r²SCAN gives NaCl-type magnesium selenide a Frohlich coupling (hole) of 2.2 and a Frohlich coupling (electron) of 1.2.

r²SCAN predicts that GaAlSb2 (I-42d) has a Frohlich coupling (hole) of 0.090 and a Frohlich coupling (electron) of 0.068.